{"formula": "α-Al2O3", "case": "zirconium at the aluminum position, charge 0, spin 1/2, about C1 symmetry, nucleus: Al with 6 O at 1.84 to 2.01 Å, 3.5 Å from the atom with the most spin", "xc": "r²SCAN on HSE06 geometries", "²⁷Al nuclear quadrupole coupling constant (NQCC) [MHz]": -5.83, "net spin within the atom's Voronoi cell [electrons]": 0.005}